DFT results

orthorhombic TiSi2 (titanium disilicide) (No. 70), Mn replacing Ti, a shortest, b intermediate, c longest
functional: RPBE
remark: it's magnetic in only some functionals
local magnetic moment of the Mn defect atom along the cell's: 0.00 μB

cubic CoSi2 (cobalt disilicide) (No. 225), Mn replacing Si
functional: DFT (PBEsol)
remark: it's magnetic in only some functionals
local magnetic moment of the Mn defect atom along the cell's: 1.57 μB